{"formula": "RbReO4", "sg": "I41/a", "case": "(001) surface, 9.7 Å film", "xc": "GW (G0W0@r2SCAN)", "theoretical energy band gap [eV]": 8.50}
{"formula": "BaPt2Ga2", "sg": "I4/mmm, no. 139", "xc": "DFT-HSE06", "density of electronic states g(E) within roughly 0.4 eV on either side of the Fermi level [states/eV per atom]": 0.457}